{"formula": "low-density a-InGaZnO₄ (ρ = 4.75 g/cm³)", "case": "In atom (bonded to 5 O; 3.20 Å from the defect) at interstitial H (charge +1; as a hydroxyl; nearest metals Ga at 2.4 Å, Ga at 2.6 Å, Zn at 2.7 Å, Zn at 2.9 Å and In at 3.2 Å)", "xc": "LAK on r2SCAN geometries", "remark": "such values missed their lab check, which had only other elements; a learned potential made the glass", "QCC C_Q for In-115 [MHz]": 124}
{"formula": "amorphous In-Ga-Zn-O (In:Ga:Zn = 2:3:1)", "case": "In atom (bonded to 6 O at 2.10 to 2.45 Å), pristine structure from quench run 2", "xc": "LAK on r2SCAN geometries", "remark": "such values missed their lab check, which had only other elements; a learned potential made the glass", "QCC C_Q for In-115 [MHz]": -215}
{"formula": "amorphous In-Ga-Zn-O (In:Ga:Zn = 3:1:2)", "case": "In atom (bonded to 6 O at 2.10 to 2.45 Å), pristine structure from quench run 2", "xc": "HSE06 on r2SCAN geometries", "remark": "such values missed their lab check, which had only other elements; a learned potential made the glass", "QCC C_Q for In-115 [MHz]": -257}
{"formula": "amorphous In-Ga-Zn-O (In:Ga:Zn = 2:1:2)", "case": "In atom (bonded to 5 O; 2.81 Å from the defect) at an O vacancy holding two H (charge 0; as two H on metals; the missing O was bonded to 1 In, 1 Ga and 2 Zn; nearest metals Zn at 2.0 Å, Zn at 2.0 Å, Ga at 2.5 Å, In at 2.8 Å and Zn at 3.1 Å)", "xc": "HSE06 on r2SCAN geometries", "remark": "such values missed their lab check, which had only other elements; a learned potential made the glass; includes a lasting rearrangement of the glass; the sign means little, as η is near 1", "QCC C_Q for In-115 [MHz]": 208}
{"formula": "amorphous In-Ga-Zn-O (In:Ga:Zn = 4:1:1)", "case": "In atom (bonded to 6 O at 2.10 to 2.40 Å), pristine structure from quench run 3", "xc": "r2SCAN with semicore states", "remark": "such values missed their lab check, which had only other elements; a learned potential made the glass", "QCC C_Q for In-115 [MHz]": 168}
{"formula": "amorphous In-Zn oxide (In:Zn = 1:5)", "case": "In atom (bonded to 6 O at 2.13 to 2.25 Å), defect-free, quenched sample 2", "xc": "DFT (r2SCAN)", "remark": "such values missed their lab check, which had only other elements; a learned potential made the glass", "QCC C_Q for In-115 [MHz]": 91, "electric field gradient asymmetry parameter": 0.44}
{"formula": "amorphous oxide of In and Ga in the atomic ratio 1:5", "case": "In atom (bonded to 6 O; 3.45 Å from the defect) at interstitial H (charge -1; as H on metal; nearest metals Ga at 1.5 Å, Ga at 2.8 Å, Ga at 3.1 Å, Ga at 3.3 Å and In at 3.4 Å)", "xc": "DFT (r2SCAN)", "remark": "such values missed their lab check, which had only other elements; a learned potential made the glass; usually not the lowest form at this charge", "QCC C_Q for In-115 [MHz]": -214, "electric field gradient asymmetry parameter": 0.17}
{"formula": "amorphous In-Ga-Zn-O (In:Ga:Zn = 2:1:1)", "case": "In atom (bonded to 5 O at 2.05 to 2.22 Å), pristine structure from quench run 7", "xc": "DFT (r2SCAN)", "remark": "such values missed their lab check, which had only other elements; a learned potential made the glass", "QCC C_Q for In-115 [MHz]": -169, "electric field gradient asymmetry parameter": 0.52}
{"formula": "amorphous In-Ga-Zn-O (In:Ga:Zn = 5:1:6)", "case": "In atom (bonded to 5 O; 3.82 Å from the defect) at an O vacancy holding one H (charge -1; as H on metal; the missing O was bonded to 2 In and 2 Zn; nearest metals In at 1.6 Å, In at 1.9 Å, In at 2.5 Å, Zn at 2.5 Å and Zn at 2.8 Å)", "xc": "LAK on r2SCAN geometries", "remark": "such values missed their lab check, which had only other elements; a learned potential made the glass; it may ionize in a larger cell; metals trap two of the electrons, and in HSE06 such forms are almost never as stable as charge +1; includes a lasting rearrangement of the glass", "QCC C_Q for In-115 [MHz]": 230}
{"formula": "amorphous oxide of In and Zn in the atomic ratio 2:1", "case": "In atom (bonded to 6 O at 2.12 to 2.37 Å), pristine structure from quench run 2", "xc": "HSE06 on r2SCAN geometries", "remark": "such values missed their lab check, which had only other elements; a learned potential made the glass", "QCC C_Q for In-115 [MHz]": 256}
{"formula": "amorphous In-Ga-Zn-O (In:Ga:Zn = 4:2:3)", "case": "In atom (neighbours O at 2.05, 2.06, 2.16, 2.25, 2.37 and 2.51 Å; nearest metal Zn at 3.24 Å; 2.63 Å from the defect) at interstitial H (charge +1; as a hydroxyl; nearest metals Ga at 2.5 Å, In at 2.5 Å, In at 2.6 Å, Ga at 2.7 Å and In at 2.8 Å)", "xc": "DFT (r2SCAN)", "remark": "such values missed their lab check, which had only other elements; a learned potential made the glass", "QCC C_Q for In-115 [MHz]": -346, "electric field gradient asymmetry parameter": 0.71}
{"formula": "amorphous In-Ga-Zn oxide (In:Ga:Zn = 1:3:2)", "case": "In atom (neighbours O at 2.08, 2.12, 2.13, 2.16 and 2.28 Å; nearest metal Ga at 3.09 Å; 2.58 Å from the defect) at interstitial H (charge +1; as a hydroxyl; nearest metals Ga at 2.4 Å, Zn at 2.6 Å, In at 2.6 Å, Ga at 2.7 Å and Zn at 2.9 Å)", "xc": "HSE06 on r2SCAN geometries", "remark": "such values missed their lab check, which had only other elements; a learned potential made the glass", "QCC C_Q for In-115 [MHz]": 303, "electric field gradient asymmetry parameter": 0.12}